Calculated properties

Q: What does r2SCAN give for LaAu2GaSn (100) in P4/nmm (terminated by LaAu2GaSn over LaAu2GaSn)?
A: The direction-averaged surface stress (tensile positive) is 2.4 N/m.

Task: estimate the r2SCAN result for the (011) surface of Sc3Sb2Se in Immm (ending in half a plane of Se over Sc).
Answer: direction-averaged surface stress (tensile positive) -0.4 N/m

Q: What does r2SCAN give for MnNi4 (121) in I4/m (terminated by MnNi4 over MnNi4)?
A: The direction-averaged surface stress (tensile positive) is 2.0 N/m.

Task: estimate the r2SCAN+rVV10 result for La2Fe2I (10-14) in P6_3/mmc (terminated by Fe2I over 2 La).
Answer: direction-averaged surface stress (tensile positive) 0.6 N/m

Task: estimate the r2SCAN result for SrAu2InAl (112) in P4/nmm (terminated by Al over Au).
Answer: direction-averaged surface stress (tensile positive) 0.9 N/m

Task: estimate the r2SCAN result for TbPtAl (101) in Pnma (terminated by TbPt over Tb).
Answer: direction-averaged surface stress (tensile positive) 2.0 N/m

Q: What does r2SCAN give for TiW (011) in Pmmn (terminated by TiW over TiW)?
A: The direction-averaged surface stress (tensile positive) is 2.8 N/m.

Q: What does r2SCAN give for thiospinel FeSc2S4 (110) (terminated by a half layer of ScS2 over FeScS2)?
A: The direction-averaged surface stress (tensile positive) is 0.5 N/m.